Computed values

| formula | system | method | remark | result |
|---|---|---|---|---|
| MoS2/CuGaP2Se6 heterostructure (monolayer on polar monolayer) | 2×2/1×1 stacking, polar layer strained to match, polarization pointing toward MoS2 on its Cu side | r2SCAN+rVV10 | not checked against measurements | computed bandgap 1.31 eV |
| elementary step SiBrCl2* + * → SiCl2* + Br* on tetragonal MoSi2(112) with Si termination | - | harmonic transition-state theory on rev-vdW-DF2 | this method missed its lab check on barriers | log10 of the forward rate constant in s⁻¹ at 200 °C 10.8; log10 of the forward rate constant in s⁻¹ at 300 °C 11.1; log10 of the forward rate constant in s⁻¹ at 400 °C 11.3; log₁₀(k_−1/s⁻¹), reverse step, per site with θ = 1 for each reacting adsorbate, T = 300 °C 7.6 |
| amorphous InGaZnO4 quenched at 270 K/ps | 12 O atoms (those within 4 Å of the defect) at an O vacancy (charge +2; the missing O was bonded to 2 Ga and 1 Zn; nearest metals Ga at 2.1 Å, Ga at 2.7 Å, Zn at 2.7 Å, Ga at 3.4 Å and Zn at 3.9 Å) | r2SCAN | not checked against measurements; a learned potential made the glass; without the cell's charged background, about 0.2 eV higher per unit of positive charge | initial-state contribution to the mean oxygen 1s binding-energy shift from the same atoms in the absence of the defect 0.23 eV |
| dissociation of adsorbed cyclo[C(C(C)(CH3))CCHC(CH3)(O)CHCH] into cyclo[C(C(C)(CH2))CCHC(CH3)(O)CHCH]* and H* on Ru(10-11) | - | r2SCAN+rVV10//rev-vdW-DF2 | the same calculation in rev-vdW-DF2 missed its lab check | forward barrier Ea,fwd, referenced to the adsorbed reactant 0.57 eV |
| gas-phase reaction Fe(dmbd)(CO)3 → Fe(CO)3 + dmbd | dmbd: 2,3-dimethylbutadiene | r2SCAN-D4//PBE0-D3(BJ) | not checked against measurements | enthalpy of bond dissociation at 298 K 268.9 kJ mol⁻¹ |
| decomposition of surface-bound CF2O to surface-bound CFO and fluorine adatom on Rh(111) | - | harmonic transition-state theory on r2SCAN+rVV10//rev-vdW-DF2 | the same calculation in rev-vdW-DF2 missed its lab check on barriers; no saddle was found on the path; the slab's lower magnetic state isn't used | log10 of the forward rate constant in s⁻¹ at 200 °C 12.2; log10 of the forward rate constant in s⁻¹ at 300 °C 12.5; log10 of the forward rate constant in s⁻¹ at 400 °C 12.8; log₁₀(k_−1/s⁻¹), reverse step, per site with θ = 1 for each reacting adsorbate, T = 300 °C 6.1; log10 of the reactive sticking probability at 300 °C 0.0 |
| gas-phase reaction Rh(Me-amd)(cod) → Rh(Me-amd) + cod | Me-amd: N,N'-dimethylacetamidinato, cod: 1,5-cyclooctadiene | a collision-limit estimate on ωB97M(2)//PBE0-D3(BJ) | not checked against measurements; a ground state's spin is unsure | upper limit of log10 k∞ (k∞ in s⁻¹) at 200 °C -23.0; upper limit of log10 k∞ (k∞ in s⁻¹) at 300 °C -15.3; upper limit of log10 k∞ (k∞ in s⁻¹) at 400 °C -10.0 |
| an O vacancy with added N near the interface of amorphous HfO2 on amorphous InGa3Zn2O8 | 0.2 Å into the amorphous HfO2 from interface 1 | TASK | one site in one model; one charge is only metastable; the glass itself may hold the carrier; includes a wider rearrangement of the stack; its depth differs with its charge; the same calculation in HSE06 missed its lab check | +2/+1 CTL referenced to the VBM of amorphous InGa3Zn2O8 2.73 eV |